DFT results

Calculations on PtSn4 in Ccce with DFT (r2SCAN) yield a top edge of the filled d states of -2.40 eV.
Calculations on gamma-BeCu with r2SCAN+rVV10 yield a top edge of the filled d states of -2.69 eV.
Calculations on PdSn3 in Cmce with DFT (r2SCAN) yield a top edge of the filled d states of -2.28 eV.
With DFT (r2SCAN), we obtain for InPtSn in F-43m a top edge of the filled d states of -2.20 eV.